DFT (r2SCAN) run on TiSi2C3 (P3m1) finished: lowest optical phonon frequency at Γ (imaginary shown as negative) = 141.9 cm⁻¹, isotropic average of the lattice thermal conductivity tensor at 300 K = 135.6 W m⁻¹ K⁻¹, basal-plane (⊥ c) lattice thermal conductivity at T = 300 K = 168.3 W m⁻¹ K⁻¹, lattice thermal conductivity κL along c at 300 K = 70.12 W m⁻¹ K⁻¹, average lattice thermal conductivity of the isotopically pure crystal at 300 K = 154.7 W m⁻¹ K⁻¹
PBEsol+DMFT run on Ba2RhNbO6 (Fm-3m) finished: computed band gap = 2.23 eV
hybrid DFT (HSE06) run on HgZn2Te3 (P3m1, no. 156), [1-100], [11-20] shear strain component = +1.2% finished: average nearest-neighbour interatomic distance = 2.688 Å, smallest first-neighbour distance of tellurium = 2.655 Å, distance from Te to its farthest first-shell neighbor = 2.811 Å
MACE-MPA-0 (machine-learned potential) run on Sr2AuO2Cl (R-3m, no. 166) finished: G_VRH = 12.02 GPa, VRH-averaged elastic modulus E = 33.18 GPa, second-order elastic constant C11 = 71.87 GPa, second-order elastic constant C12 = 39.07 GPa, second-order elastic constant C13 = 29.36 GPa, second-order elastic constant C33 = 74.34 GPa